Calculated properties

a shorted capacitor of polar (Pca21) ZrO2 (111) between Ru(0001) electrodes, 6 cation planes thick, hcp Ru strained to fit the film, abrupt single-domain model, polarization counted from cubic fluorite, with 1/2 H added for each outermost cation at its top interface, polarized toward the top interface by LDA on r2SCAN+rVV10 geometries (remark: the same calculation in HSE06 missed its lab check) -> φBn at the interface where P points from the electrode into the film 1.34 eV, electron injection barrier at the electrode to which the polarization points 1.42 eV, hole SBH at the interface on the tail side of the polarization vector 2.46 eV, hole Schottky barrier height with polarization pointing toward the interface 2.38 eV
tetragonal P4mm PbZr0.5Ti0.5O3(001) ferroelectric capacitor with V(001) electrodes under short-circuit boundary conditions, 17 cation planes thick, ending in PbO, ordered alloy, bcc V strained to fit the film, single domain by r2SCAN+rVV10 (remark: the same calculation in HSE06 missed its lab check; the electrode is strained by up to 5.3%; an interface reacted) -> φBn at the interface where P points from the electrode into the film 0.95 eV, electron injection barrier at the electrode to which the polarization points 0.58 eV, hole SBH at the interface on the tail side of the polarization vector 1.86 eV, hole Schottky barrier height with polarization pointing toward the interface 2.23 eV
MFM capacitor at 0 V (ferroelectric: Pca21 Hf0.5Zr0.5O2 (111), both electrodes: Rh (111)), 6 cation planes thick, ordered alloy, fcc Rh strained to fit the film, abrupt single-domain model, polarization counted from cubic fluorite, with 1/2 H added for each outermost cation at its top interface, polarized away from the top interface by HSE06 band edges on the r2SCAN+rVV10 line-up (remark: this method missed its lab check) -> φBn at the interface where P points from the electrode into the film 2.59 eV, electron injection barrier at the electrode to which the polarization points 2.62 eV, hole SBH at the interface on the tail side of the polarization vector 3.15 eV, hole Schottky barrier height with polarization pointing toward the interface 3.12 eV
(111)-oriented polar orthorhombic HfO2 (space group Pca2_1) between short-circuited (0001)-oriented ruthenium electrodes, 6 cation planes thick, hcp Ru strained to fit the film, abrupt single-domain model, polarization counted from cubic fluorite, with 1/2 F added for each outermost cation at its top interface, polarized away from the top interface by RPBE on r2SCAN+rVV10 geometries (remark: the same calculation in HSE06 missed its lab check) -> φBn at the interface where P points from the electrode into the film 2.42 eV, electron injection barrier at the electrode to which the polarization points 2.19 eV, hole SBH at the interface on the tail side of the polarization vector 2.11 eV, hole Schottky barrier height with polarization pointing toward the interface 2.35 eV
a shorted capacitor of monoclinic (P21/c) HfO2 (001) between Rh(110) electrodes, 8 cation planes thick, clamped to the polar phase's lattice, twofold axis a along the polar phase's long axis, fcc Rh strained to fit the film, abrupt single-domain model by HSE06 band edges on the r2SCAN+rVV10 line-up (remark: this method missed its lab check) -> electron barrier height averaged over both interfaces 2.12 eV, hole barrier height averaged over both interfaces 3.63 eV
a shorted capacitor of tetragonal (P4mm) PbZr0.5Ti0.5O3 (001) between VN(001) electrodes, 17 cation planes thick, ending in (Zr,Ti)O2, ordered alloy, rock-salt VN strained to fit the film, abrupt single-domain model by RPBE on r2SCAN+rVV10 geometries (remark: the same calculation in HSE06 missed its lab check; sensitive to spin; carriers spilled into the film in r2SCAN+rVV10, so barriers and fields reflect a pinned band edge, not the interface) -> φBn at the interface where P points from the electrode into the film 0.42 eV, electron injection barrier at the electrode to which the polarization points -0.29 eV, hole SBH at the interface on the tail side of the polarization vector 2.07 eV, hole Schottky barrier height with polarization pointing toward the interface 2.79 eV
shorted capacitor of tetragonal (P4mm) BaTiO3 (001) on SrO-ended SrRuO3(001) and under TiN(001), 17 cation planes thick, ending in TiO2, cubic perovskite SrRuO3 and rock-salt TiN strained to fit the film, abrupt single-domain model, polarized away from the top interface by TASK on r2SCAN+rVV10 geometries (remark: the same calculation in HSE06 missed its lab check; the top electrode is strained by up to 6.1%; sensitive to the k-mesh; sensitive to spin; a band edge is near the Fermi level in r2SCAN+rVV10, so carriers may spill into the film; electrons in the film probably pin an interface's barrier) -> φBn at the interface where P points from the electrode into the film 0.14 eV, electron injection barrier at the electrode to which the polarization points 0.18 eV, hole SBH at the interface on the tail side of the polarization vector 2.49 eV, hole Schottky barrier height with polarization pointing toward the interface 2.45 eV
shorted metal/ZnO/metal structure ((0001)-oriented wurtzite film, Co(0001) electrodes), 8-cation-plane film, A3 (hcp) Co strained to the film's in-plane lattice, idealized abrupt single-domain geometry by PBEsol with a finer k-mesh on r2SCAN+rVV10 geometries (remark: the same calculation in HSE06 missed its lab check; an electrode reconstructed; carriers spilled into the film in r2SCAN+rVV10, so barriers and fields reflect a pinned band edge, not the interface) -> φBn at the interface where P points from the electrode into the film -0.70 eV, electron injection barrier at the electrode to which the polarization points 0.01 eV, hole SBH at the interface on the tail side of the polarization vector 1.40 eV, hole Schottky barrier height with polarization pointing toward the interface 0.69 eV
short-circuited SrMoO3(001)/wurtzite GaN(0001)/SrMoO3(001) capacitor with MoO2-terminated electrodes, abrupt single-domain model, 8 cation planes across the film, cubic perovskite SrMoO3 lattice-matched to the film by strain by HSE06 band edges on the r2SCAN+rVV10 line-up (remark: this method missed its lab check; a band edge is near the Fermi level in r2SCAN+rVV10, so carriers may spill into the film; in GaN, electron barriers came out too high and hole barriers too low) -> φBn at the interface where P points from the electrode into the film 1.86 eV, electron injection barrier at the electrode to which the polarization points 0.65 eV, hole SBH at the interface on the tail side of the polarization vector 1.42 eV, hole Schottky barrier height with polarization pointing toward the interface 2.62 eV
a shorted capacitor of polar (Pca21) ZrO2 (001) between Hf(0001) electrodes, 8 cation planes thick, hcp Hf strained to fit the film, abrupt single-domain model, polarization counted from cubic fluorite by HSE06 band edges on the r2SCAN+rVV10 line-up (remark: this method missed its lab check) -> φBn at the interface where P points from the electrode into the film 1.09 eV, electron injection barrier at the electrode to which the polarization points 0.94 eV, hole SBH at the interface on the tail side of the polarization vector 4.44 eV, hole Schottky barrier height with polarization pointing toward the interface 4.59 eV
a shorted capacitor of tetragonal (P4mm) PbZr0.5Ti0.5O3 (001) between Rh-ended RhAl(001) electrodes, 16 cation planes thick, ending in (Zr,Ti)O2 below and PbO above, ordered alloy, CsCl-type RhAl strained to fit the film, abrupt single-domain model, polarized away from the top interface by HSE06 band edges on the r2SCAN+rVV10 line-up (remark: this method missed its lab check; the electrode is strained by up to 5.2%; a band edge is near the Fermi level in r2SCAN+rVV10, so carriers may spill into the film) -> φBn at the interface where P points from the electrode into the film 1.84 eV, electron injection barrier at the electrode to which the polarization points 0.26 eV, hole SBH at the interface on the tail side of the polarization vector 1.72 eV, hole Schottky barrier height with polarization pointing toward the interface 3.30 eV
shorted metal-ferroelectric-metal structure of Pca2_1 Hf0.5Zr0.5O2(001) with O-terminated IrO2(100) as top and bottom electrodes, 8 cation planes thick, ordered alloy, rutile IrO2 strained to fit the film, abrupt single-domain model, polarization counted from cubic fluorite, with 1/2 O added for each outermost cation at its top interface, polarized toward the top interface by HSE06 band edges on the r2SCAN+rVV10 line-up (remark: this method missed its lab check; an electrode reconstructed) -> φBn at the interface where P points from the electrode into the film 4.15 eV, electron injection barrier at the electrode to which the polarization points 4.87 eV, hole SBH at the interface on the tail side of the polarization vector 1.66 eV, hole Schottky barrier height with polarization pointing toward the interface 0.94 eV